Simulation summary

Formula & Space group & System & Theory & Remark & ²⁷Al Fermi contact coupling A$_{iso}$ [MHz] & b(²⁷Al) = (A$_{∥}$ − A$_{iso}$)/2 [MHz] \\
\hline
corundum (Al$_{2}$O$_{3}$) & - & vanadium incorporated on the Al sublattice, charge 0, spin 1, about C3 symmetry, nucleus: Al with 6 O at 1.85 to 1.99 Å, 2.69 Å from the atom with the most spin & r2SCAN on HSE06 geometries & the isotropic part lacks core polarization & -0.96 & 0.83 \\
wurtzite AlN & - & B–B complex ($\mathrm{B_{Al}}$–$\mathrm{B_{Al}}$), charge -1, spin 1/2, about C1 symmetry, nucleus: Al with 4 N at 1.89 to 1.92 Å, 3.1 Å from the atom with the most spin & DD-PBE0 on HSE06 geometries & this charge is never the stable one; the isotropic part lacks core polarization & 24.7 & 1.58 \\
α-quartz GeO2 & P3121 & Al on Ge's site next to Al on Ge's site, charge -1, spin 1/2, about C1 symmetry, nucleus: Al with 4 O at 1.72 to 1.83 Å, part of the defect, 1.83 Å from the atom with the most spin, mean of 2 alike & HSE06 & the isotropic part lacks core polarization & -24.9 & 1.24 \\
rutile SnO$_{2}$ & - & Al–N complex ($\mathrm{Al_{Sn}}$–$\mathrm{N_{O}}$), charge -1, spin 1/2, about C2v symmetry, nucleus: Al with 5 O at 1.92 to 1.97 Å and 1 N at 2.03 Å, part of the defect, 2.03 Å from the atom with the most spin & PBEsol on HSE06 geometries & the isotropic part lacks core polarization & -21.9 & 0.65 \\